DFT results

We ran DD-r2SCANH on GaHg2CsTe4 (I222, #23) and found that its computed band gap is 2.22 eV.

We ran HSE06+D3 on RnF3 (P21/c) (on the lattice of XeF3) and found that its computed band gap is 4.55 eV.

We ran HSE06 on lanthanum ferrite (LaFeO3) (Imma, #74) and found that its computed band gap is 3.67 eV.

When In2Au3PdCa2 (P3m1, #156) (pressure: 1 GPa) is calculated with HSE06, the computed band gap is 0.00 eV.